{"compound": "reduced-density amorphous InGaZnO4 (ρ = 5.24 g cm⁻³)", "system": "In atom (neighbours O at 2.08, 2.08, 2.17, 2.21, 2.22 and 2.48 Å; nearest metal Ga at 3.02 Å; 3.45 Å from the defect) at an O vacancy holding one H (charge 0; as H on metal; the missing O was bonded to 2 In and 1 Ga; nearest metals Ga at 2.0 Å, In at 2.3 Å, In at 2.9 Å, Ga at 3.0 Å and In at 3.5 Å)", "method": "HSE06 on r²SCAN geometries", "remark": "not checked against measurements; a learned potential made the glass; it may ionize in a larger cell; this method's Ga and In couplings were 30 to 70% too small in two measured radicals; the isotropic part lacks core polarization; this form is never the stable one in HSE06", "isotropic ¹¹⁵In HFCC [MHz]": 200, "weakest principal hyperfine coupling to the indium-115 nucleus [MHz]": 197, "second-strongest principal hyperfine coupling to the indium-115 nucleus [MHz]": 197, "strongest principal hyperfine coupling to the indium-115 nucleus [MHz]": 205}
{"compound": "a-InGaZnO (In:Ga:Zn = 4:1:1)", "system": "In atom (neighbours O at 2.04, 2.07, 2.13 and 2.15 Å; nearest metal Zn at 3.14 Å; 2.51 Å from the defect) at an O vacancy with one H 4.2 Å away (charge 0; as H on metal; the missing O was bonded to 1 In and 2 Ga; the metals nearest to the vacant site are In at 1.9 Å, Zn at 2.0 Å, In at 2.4 Å, In at 2.5 Å and Ga at 3.4 Å)", "method": "HSE06 on r²SCAN geometries", "remark": "not checked against measurements; a learned potential made the glass; the structure isn't a minimum in HSE06; this method's Ga and In couplings were 30 to 70% too small in two measured radicals; the isotropic part lacks core polarization; this form is never the stable one in HSE06", "isotropic ¹¹⁵In HFCC [MHz]": -38.0, "weakest principal hyperfine coupling to the indium-115 nucleus [MHz]": -25.5, "second-strongest principal hyperfine coupling to the indium-115 nucleus [MHz]": -43.0, "strongest principal hyperfine coupling to the indium-115 nucleus [MHz]": -45.6}
{"compound": "amorphous In-Ga-Zn oxide (In:Ga:Zn = 2:3:1)", "system": "In atom (neighbours O at 2.08, 2.11, 2.13, 2.25, 2.31 and 2.35 Å; nearest metal Ga at 3.00 Å; 6.2 Å from the defect) at an O vacancy holding one H (charge 0; as H on metal; the missing O was bonded to 1 In, 2 Ga and 1 Zn; nearest metals Ga at 1.8 Å, Ga at 2.2 Å, In at 2.4 Å, Zn at 2.9 Å and Ga at 3.6 Å)", "method": "r²SCAN", "remark": "not checked against measurements; a learned potential made the glass; it may ionize in a larger cell; this method's Ga and In couplings were 30 to 70% too small in two measured radicals; the isotropic part lacks core polarization; this form is never the stable one in HSE06", "isotropic ¹¹⁵In HFCC [MHz]": 116, "weakest principal hyperfine coupling to the indium-115 nucleus [MHz]": 115, "second-strongest principal hyperfine coupling to the indium-115 nucleus [MHz]": 116, "strongest principal hyperfine coupling to the indium-115 nucleus [MHz]": 118}
{"compound": "amorphous InGaO_x (In/Ga = 1/2)", "system": "In atom (neighbours O at 2.14, 2.14, 2.15, 2.21 and 2.29 Å; nearest metal Ga at 3.20 Å; 3.0 Å from the defect) at an O vacancy holding one H (charge 0; as H on metal; the missing O was bonded to 1 In and 2 Ga; nearest metals Ga at 1.7 Å, In at 2.1 Å, Ga at 2.4 Å, In at 3.0 Å and Ga at 3.6 Å)", "method": "LAK on r²SCAN geometries", "remark": "not checked against measurements; a learned potential made the glass; it may ionize in a larger cell; the isotropic part lacks core polarization; this form is never the stable one in HSE06", "isotropic ¹¹⁵In HFCC [MHz]": 586, "weakest principal hyperfine coupling to the indium-115 nucleus [MHz]": 565, "second-strongest principal hyperfine coupling to the indium-115 nucleus [MHz]": 569, "strongest principal hyperfine coupling to the indium-115 nucleus [MHz]": 624}